Computed values

## tetragonal tungsten silicide [I4/mmm], interstitial Al (Al(i)) diffusion
r2SCAN results
remark: not checked against measurements; may not be converged with the cell's size
solution energy at the highest saddle point, relative to bulk Al: 6.85 eV

## hexagonal hafnium diboride [P6/mmm], interstitial Ru (Ru(i)) diffusion
RPBE on r²SCAN geometries results
remark: not checked against measurements; may not be converged with the cell's size
solution energy at the highest saddle point, relative to bulk Ru: 11.75 eV